Simulation summary

alpha-germanium(II) selenide (space group Pnma), Ta at the Ge position; DFT-HSE06 (remark: a further charge may be stable); lowest value of q among the stable charge states -1 e
1T-HfS2 (space group P-3m1), vanadium (V, which isn't a vacancy) on Hf's site; DFT-HSE06 (remark: a charge may not be stable; this method missed its lab check); lowest value of q among the stable charge states -2 e